The (10-10) surface of hexagonal Ta2CuGa3 intermetallic (P6_3/mmc) was studied in r²SCAN, where its work function equals 4.5 eV.
Within r²SCAN+rVV10, the hexagonal LiBC(0001) surface (P6_3/mmc) is found to have a work function of 1.9 eV.
Within r²SCAN+rVV10, the (010) surface of Co2Ni5 (C2/c) is found to have a work function of 4.8 eV.
The (011) surface of Hf3N2 (Immm) was studied in r²SCAN, where its work function equals 3.5 eV.
The (010) surface of orthorhombic platinum cadmium antimonide (Pt2CdSb) (Pbcm) was studied in r²SCAN+rVV10, where its work function equals 4.5 eV.
The (101) surface of WNi (P21/m) (no spin) was studied in r²SCAN, where its work function equals 4.9 eV.
Within r²SCAN, the monoclinic Nb2Ir2GeSi(221) surface (P2_1/c) is found to have a work function of 4.7 eV.
Within r²SCAN, the (111) surface of monoclinic thorium nickel boride (Th2Ni5B4) (C2/m) (spin-restricted) is found to have a work function of 4.3 eV.
The (112) surface of tetragonal MnFeSn4 intermetallic (I422) was studied in r²SCAN, where its work function equals 4.2 eV.
Within r²SCAN, the (100) surface of Sr2NiNbO6 (I4/m) is found to have a work function of 5.6 eV.
The (114) surface of tetragonal strontium mercury antimonide (Sr4Hg3Sb) (I4/mmm) was studied in r²SCAN, where its work function equals 2.8 eV.
Within r²SCAN, the (211) surface of tetragonal MgHg2 intermetallic (I4/mmm) is found to have a work function of 4.0 eV.
Within r²SCAN, the (101) surface of Zr2TiN2 (C2/m) is found to have a work function of 2.6 eV.
The (105) surface of tetragonal La5CuAg4 intermetallic (P4/mmm) was studied in r²SCAN, where its work function equals 3.0 eV.
Within r²SCAN, the (10-11) surface of hexagonal LaIr intermetallic (P6_3/mmc) is found to have a work function of 3.3 eV.
Within r²SCAN, the (001) surface of tetragonal strontium iridium aluminum silicide (SrIrAl4Si2) (P4/mmm) is found to have a work function of 2.4 eV.
The (151) surface of orthorhombic niobium gallium silicide (NbGaSi) (Cmcm) was studied in r²SCAN, where its work function equals 4.1 eV.
Within r²SCAN, the (041) surface of orthorhombic MgZr8 intermetallic (Cmcm) is found to have a work function of 3.5 eV.
The (100) surface of monoclinic Ce2NiRu intermetallic (P2_1/c) (spin-restricted) was studied in r²SCAN, where its work function equals 2.9 eV.
The (011) surface of orthorhombic Y2Zn3 intermetallic (Immm) was studied in r²SCAN, where its work function equals 3.0 eV.
The (114) surface of tetragonal lutetium rhodium aluminum silicide (Lu2RhAl4Si2) (I4/mmm) was studied in r²SCAN, where its work function equals 4.3 eV.
Within r²SCAN+rVV10, the perovskite-type EuRh3B(110) surface is found to have a work function of 3.9 eV.
Within r²SCAN, the (310) surface of cubic tantalum oxide (TaO) (Pm-3m) is found to have a work function of 3.5 eV.
The (110) surface of tetragonal holmium indium selenide (Ho2InSe) (P4/nmm) was studied in r²SCAN, where its work function equals 3.5 eV.
Within r²SCAN, the (11-22) surface of trigonal cobalt silicide (Co3Si2) (P-3m1) (spin-restricted) is found to have a work function of 4.9 eV.
Within r²SCAN, the (101) surface of Y5Si4 (P41212) is found to have a work function of 3.9 eV.
The (001) surface of orthorhombic Li4Pd3Ga intermetallic (Immm) was studied in r²SCAN, where its work function equals 2.5 eV.
The (311) surface of monoclinic Pd5Pt5In2 intermetallic (C2/m) was studied in r²SCAN, where its work function equals 5.1 eV.
The (001) surface of KFeP (P4/nmm) was studied in r²SCAN+rVV10, where its work function equals 2.1 eV.
Within r²SCAN, the (103) surface of orthorhombic zirconium tantalum carbide (ZrTa2C2) (Immm) is found to have a work function of 3.9 eV.
Within r²SCAN, the (101) surface of orthorhombic hafnium titanium antimonide (HfTiSb) (Pnma) is found to have a work function of 3.8 eV.
Within r²SCAN, the (310) surface of tetragonal Hf2Be2Ga intermetallic (P4/mbm) is found to have a work function of 4.2 eV.